Calculated properties

We ran ωB97M-V//ωB97X-D3(BJ) on the gas-phase ligand exchange VCl4 + SiH2Cl2 → VHCl3 + SiHCl3 (remark: not checked against measurements) and found that its enthalpy barrier at 298 K with respect to the free reactants on the doublet potential energy surface is 98.3 kJ mol⁻¹. We ran r²SCAN+rVV10 on a surface Zn atom (bonded to 3 F and O, and to Cl of the adsorbate; 1.3 Å below the adsorbate-free surface's top heavy atom) beside reacted TaCl5 (split into Cl4Ta (on F, O and Zn) and Cl (on Zn)) on fluorinated wurtzite-phase ZnO(10-10) carrying 11.9 F/nm² (adsorbed at a surface density of 0.75 × 10¹⁴ per cm²) (remark: the surface is metastable, as it has a lower form; other products may be lower) and found that its Zn-F bond length (min) is 1.93 angstrom, its Zn-F bond length (max) is 2.12 angstrom, its Zn–O bond length is 2.04 angstrom and its Zn(surface)-Cl(adsorbate) bond distance is 2.28 angstrom. We ran r²SCAN+rVV10 on the etch step (*N)2(*NH)SiCl + HCl(g) + H2O(g) → (*N)2SiCl2···*NH2 + H2O(g) (HCl adding across the Si-N back bond (to *NH), with H2O as the proton's relay) on β-Si3N4(0001) with 6.0 Cl and 6.0 NH per nm² (1.50 nm² cell) (remark: this method missed its lab check on barriers; a higher saddle may lie on the way; a lower path may exist) and found that its energy barrier from the adsorbed reactants to the transition state is 2.02 eV, its transition state energy ETS referenced to the free reactants is 1.41 eV, its reverse barrier from an intermediate is 0.48 eV and its max(E_later − E_earlier) over all pairs of states on the reaction pathway, desorption included is 2.37 eV. We ran LAK ΔSCF on r²SCAN geometries on a Ti atom (bonded to 3 N at 2.01 to 2.10 Å and 2 O at 2.02 to 2.19 Å; 2.0 Å from the defect's centre; in the electrode's outer plane) at an O vacancy (0.9 Å outside the electrode's outer plane) in a stack of HfO2 (monoclinic, (001) orientation) between TiN(111) electrode layers (remark: atoms' shifts narrowly missed their lab check; one small model of the interface) and found that its Ti 2p core-level shift (CLS) referenced to the same atom in the defect-free cell is -0.32 eV. We ran r²SCAN ΔSCF on the In_Ga–Li_Ga pair in β-Ga2O3 (charge -2, on the Ga site with 6 O at 1.94 to 2.07 Å, atom: O with 2 Ga at 1.81 to 1.97 Å, 1 Li at 2.10 Å and 1 In at 2.13 Å, 2.1 Å from the defect) (remark: such values missed their lab check) and found that its O 1s binding energy shift with respect to the corresponding site in the pristine bulk is -1.38 eV, its O 1s core-level binding energy shift relative to the average over O sites in the perfect crystal is -1.28 eV, its O 1s initial-state CLS vs. the equivalent site in defect-free bulk is -1.52 eV and its core-hole screening component of the oxygen 1s XPS chemical shift vs. the same crystallographic site in the defect-free crystal is 0.14 eV. When an O atom (bonded to 1 Ga and 3 Zn; 3.09 Å from the defect) at an O vacancy with one H 2.2 Å away (charge -1; as H on metal; the missing O was bonded to 2 Ga and 1 Zn; the metals nearest to the vacant site are Ga at 1.2 Å, Zn at 1.9 Å, Ga at 2.4 Å, Ga at 2.7 Å and Zn at 3.1 Å) in amorphous Ga-Zn-O with Ga:Zn = 2:1 is calculated with r2SCAN (remark: not checked against measurements; a learned potential made the glass; metals trap two of the electrons; without the cell's charged background, about 0.2 eV higher per unit of positive charge; with the core hole its sign may differ), the O 1s binding energy shift without final-state effects, relative to the O average in the defect-free film is 0.20 eV and the initial-state O 1s core-level binding energy shift relative to the same atom in the defect-free structure is -0.19 eV. We ran HSE06-D3(BJ)//r²SCAN+rVV10 with a ωB97M-V cluster correction on the reaction O-Si(SiCl3)Cl2* + Me2NNH2 → O-Si(SiCl3)Cl(NHNMe2)* + HCl (co-reactant's ligand exchange; following O-H* + Si2Cl6 → O-Si(SiCl3)Cl2* + HCl; the grafted Si is bonded to one O of the surface; SiCl3 = trichlorosilyl) on α-cristobalite SiO2(101) with 4.9 single silanols per nm² (1.63 nm² cell) (remark: r2SCAN+rVV10 missed its lab check on barriers; a higher saddle may lie on the way; no saddle was found) and found that its Ea (from the adsorbed state) is 0.84 eV. We ran PBEsol ΔSCF on r²SCAN geometries on the Sc_Hf–Si_Hf pair in baddeleyite-type HfO2 (charge -1, atom: Sc with 7 O at 2.03 to 2.28 Å, part of the defect) (remark: such values missed their lab check, which had only other elements) and found that its Sc 2p core-level shift with respect to Sc_Hf in the -1 charge state is 0.24 eV. When AbC AcB-stacked SnSSe on ZrSe2, with SnSSe ordered Se-Sn-S from the bottom (stacking order: bottom → top, anions: uppercase, in-plane lattices: strained to match) is calculated with optB86b-vdW (remark: not checked against measurements), the valence band maximum with respect to the top-surface vacuum level is -5.955 eV and the E_CBM w.r.t. the vacuum above the top surface is -5.600 eV. We ran r²SCAN on r²SCAN+rVV10 geometries on a C atom (in CH3In; bonded to 3 H and In) of reacted InMe3 (split into CH3In (on Cu) and 2 × CH3 (on Cu)) on bare Cu(100) (coverage 0.99 per nm²) (remark: other products may be lower; a charge-transfer final state, so the main line may lie higher) and found that its final-state partial charge on C from Bader analysis, including the charge of the core hole is -1.20 e and its Bader electrons gained by the adsorbate upon core-hole creation (overestimates the charge transfer) is 0.86. We ran r²SCAN on r²SCAN+rVV10 geometries on a free-standing (001) film of 6 cation layers cut from monoclinic (P21/c) HfO2 (2×1 cell, bare, doped with 1 Al for Hf and 1 F for O per 53 Å² cell, dopants in the middle layers) (remark: not checked against measurements) and found that its incorporation energy per incorporated Al, from α-Al2O3 plus HF, with m-HfO2 and H2O as by-products is 0.173 eV per Al and its absolute change on doping in the vacuum-level difference between the two faces is 0.01 eV. When Ag migration by the vacancy mechanism in NbC (space group Fm-3m) (on Nb's site, paired with a vacancy of Nb) is calculated with PBEsol on r²SCAN geometries (remark: the same calculation in r2SCAN missed its lab check; the ideal crystal is unstable in this method; an upper bound), the activation energy for diffusion with a frozen-in vacancy concentration is 3.12 eV. We ran rev-vdW-DF2 on an ordered monolayer of the carboxylic acid C12H24O2 (R-COOH → RCOO* + H*, R = undecyl, H* on a surface anion) on adsorbate-free rutile-type TiO2(110) (surface density 2.61 molecules per nm², 1 in each cell) (remark: this kind of calculation missed its lab check; sensitive to the slab's thickness; such changes were mostly too negative) and found that its work function change upon coating (vacuum level shift, no band bending) is -1.47 eV. We ran ωB97M-V//ωB97X-D3(BJ) on the gas-phase reaction TaH(CH3)2Cl2 + H2 → TaH2(CH3)Cl2 + CH4 (remark: this method missed its lab check on activation energies) and found that its ΔH‡ (298 K, singlet path, vs. separated reactants) is 92.2 kJ mol⁻¹. When intact adsorbed MeNH2 on (111) surface of iridium with 25% of its fcc hollows occupied by oxygen in a 2×2 superstructure (adsorbed at a surface density of 0.98 × 10¹⁴ per cm²) is calculated with r²SCAN on r²SCAN+rVV10 geometries, the Φ (with adsorbate) is 4.69 eV. When subsurface interstitial Cl under the Si-terminated NbSi2(10-12) surface (1.0 Cl atoms/nm², most stable site up to 2.15 Å deep) is calculated with BEEF-vdW on rescaled rev-vdW-DF2 geometries (remark: the same calculation in rev-vdW-DF2 missed its lab check on pure metals; a host atom moved far off its site; metastable, as a structure with a displaced host atom lies over 1 eV lower; reference state: a host atom moved far off its site), the ΔE vs. Cl(ads) is 6.84 eV. We ran PBEsol on Ni_3/θ-TaN(0001):NH (1 ML, on the next N sites) (remark: an idealized termination; the same calculation in r2SCAN+rVV10 missed its lab check; reactions weren't searched for, so a lower one may exist) and found that its energy of the surface-bond-breaking configuration relative to the lowest-energy intact configuration is -0.68 eV. We ran G0W0@ωB97X-D3(BJ)//ωB97X-D3(BJ) on gaseous Ir(PF3)2 (name: bis(trifluorophosphine)iridium) (remark: not checked against measurements) and found that its binding energy of occupied level 19, counted from the highest, with levels of like energy grouped is 19.4 eV, its binding energy of occupied level 20, counted from the highest, with levels of like energy grouped is 22.6 eV, its binding energy of occupied level 21, counted from the highest, with levels of like energy grouped is 38.2 eV and its binding energy of occupied level 22, counted from the highest, with levels of like energy grouped is 39.7 eV. When Al(CH3)F2(a) → Al(CH3)F(a) + F(a) on the Pt(111) facet is calculated with harmonic transition-state theory on optB88-vdW//rev-vdW-DF2 (remark: the same calculation in rev-vdW-DF2 missed its lab check on barriers), the log10 of the probability of reaction per surface impingement from the gas at 300 °C is -2.4. We ran PBEsol on a lone Ir ad-atom on Re(0001) (remark: the same calculation in r2SCAN+rVV10 missed its lab check on metal adatoms) and found that its adatom adsorption energy E_ads (gas-phase atom as zero, negative if bound) is -7.496 eV. When tetragonal Hf0.5Zr0.5O2 (P42/nmc) whose cation sites are 6.25% La and 6.25% Gd and whose O sites are 3.12% vacant for charge compensation (0 GPa, Hf14Zr14La2Gd2O62 quasirandom supercell, single configuration) is calculated with r2SCAN (remark: the same calculation in r2SCAN+rVV10 missed its lab check; the tetragonal cell is distorted, and is tetragonal only on average), the average clamped static dielectric constant is 39.3, the smallest principal static relative permittivity, strain-clamped is 24.4, the intermediate principal static dielectric constant at constant strain is 44.9 and the highest principal static relative permittivity at constant strain is 48.6. When the reaction RuCp2* → Ru(cyclo[CCHCHCHCH])(Cp)* + H* on Ru(0001) precovered with 3.8 CO per nm² (supercell area of 1.59 nm²) is calculated with RPBE//rev-vdW-DF2 (remark: the reactant is unbound in this method, so this means little), the energy barrier for the surface reaction from the adsorbed initial state is 0.30 eV. We ran r2SCAN on an intact Al–O bond close to the Al2O3/GaN(0001) interface (1.1 Å into the amorphous Al2O3 from interface 2, the N face, (000-1), of GaN against Al2O3, total charge 0, reaction: among the atoms of Al-O + HF, a step that breaks Al-O and O-H and forms Al-O and O-H) (remark: one path at one site in one model; a more direct path may be much lower; more than one step, with one saddle converged; not checked against measurements) and found that its transition-state energy relative to the isolated neutral site and gas-phase HF is 2.24 eV. We ran CCSD(T)//ωB97X-D3(BJ) on the gas-phase ion-pair formation e⁻ + CoF(CO)3 → CoF(CO)2⁻ + CO⁺ + e⁻ (remark: not checked against measurements; some of this molecule's thresholds have a large triples correction; a ground state's spin is unsure) and found that its thermochemical onset at 0 K is 13.10 eV. We ran DD-PBE0 on HSE06 geometries on the Au_Si–Sn_Si pair in Si (charge 0, spin 1/2, about Cs symmetry, nucleus: Si with 4 Si at 2.36 to 2.37 Å, 3.82 Å from the atom with the most spin, mean of 2 alike) (remark: the isotropic part lacks core polarization) and found that its ²⁹Si isotropic hyperfine coupling constant is -10.8 MHz and its axial spin-dipolar term b of the ²⁹Si A-tensor (A∥ = a_iso + 2b) is -2.49 MHz. When the Ga_Zr–Nb_Zr pair in m-ZrO2 (charge +1, spin 1/2, about C1 symmetry, nucleus: O with 3 Zr at 2.04 to 2.20 Å, 2.73 Å from the atom with the most spin) is calculated with PBEsol on HSE06 geometries (remark: a lower, rearranged state exists; the sign means little, as η is near 1), the ¹⁷O NQCC is 1.17 MHz. We ran LDA on r²SCAN+rVV10 geometries on a short-circuited W(110)/Hf0.5Zr0.5O2(001)/W(110) capacitor with a polar Pca2_1 film (tFE = 10 cation layers, cation-ordered, W (bcc) strained to the FE, abrupt interfaces, single domain, P referenced to Fm-3m fluorite) (remark: the same calculation in r2SCAN+rVV10 missed its lab check; includes any change in the interface's bonding) and found that its ferroelectric modulation of the electron barrier height (polarisation away from minus towards the electrode) is -0.44 eV. We ran HSE06 on a Mn_Si center in Si2N2O (space group Cmc2_1, No. 36) (charge -1, spin 2, about C1 symmetry, nucleus: Si with 1 O at 1.64 Å and 3 N at 1.68 to 1.74 Å, 3.16 Å from the atom with the most spin) and found that its net unpaired spin inside the atomic Voronoi polyhedron is 0.010 electrons, its net s-electron spin within the atom's projector augmented-wave sphere is 0.002 electrons, its p-projected spin magnetization within the atom's PAW sphere is 0.004 electrons and its d-orbital spin population in the atom's PAW sphere is 0.003 electrons. We ran r2SCAN on Zr dissolved in iridium oxide (IrO2) (space group P4_2/mnm, No. 136) (chemical-potential range limited by precipitation of the pure elements or by vacancies forming spontaneously, without other compounds as competing phases) (remark: this method missed its lab check; this route is in doubt) and found that its equilibrium Ea for Ir-vacancy-assisted diffusion from the ground-state site, Ir-rich is 8.61 eV and its equilibrium activation energy for diffusion by the Ir vacancy mechanism, relative to its most stable site (O-rich limit) is 5.75 eV. We ran LC-ωPBE-D3(BJ)/SMD//B3LYP-D4 on the aqueous cleavage of the Si-Si bond of SiH-Si at a corner of a ten-atom cage cut from silicon and capped with H, as on a (111) face (a cluster model of silicon) by HF with H3O⁺ (3 further explicit waters, etchant at 1 mol/L, its parts already together, direct path with no adduct) (remark: this method missed its lab check) and found that its ΔG‡ at 25 °C (maximum rise in G from the reactants or any prior minimum) is 173.0 kJ mol⁻¹ and its log10 of the reaction rate per bond in 1/s from the Eyring equation at 25 °C with the preassociated etchant complex at 1 M is -17.5. We ran HSE06 on the Li_Ga–O_N pair in gallium nitride (GaN) (total magnetic moment 2 μB for q = +1 and 1 μB for q = 0) (remark: such values missed their lab check) and found that its effective phonon energy ħΩ in charge state +1, along the +1/0 configuration coordinate is 33 meV, its relaxation energy in charge state 0, from the equilibrium geometry of charge state +1 is 0.64 eV, its Huang–Rhys factor on the q = 0 potential energy surface, starting from the q = +1 structure is 13 and its effective phonon energy ħΩ in charge state 0, along the +1/0 configuration coordinate is 43 meV. When N diffusion away from the bulk at the Al-terminated Al3Ti(110) surface (θ_N = 5.7 nm⁻² (4 atoms/cell), least-bound atom, IS: lowest minimum at depth 2.15–5 Å, FS: lowest subsurface minimum at depth ≤ 2.15 Å, rest of the adlayer still adsorbed) is calculated with RPBE + harmonic transition-state theory on rescaled rev-vdW-DF2 geometries and vibrations (remark: not checked against measurements; a lower route may have been missed), the log₁₀(k/s⁻¹) at 200 °C is 4.1, the log₁₀(k/s⁻¹) at 300 °C is 5.6 and the log₁₀(k/s⁻¹) at 400 °C is 6.7.